Calculated properties

At the WC level, TiTaW₂ (Cmm2) shows a calculated band gap of 0.00 eV.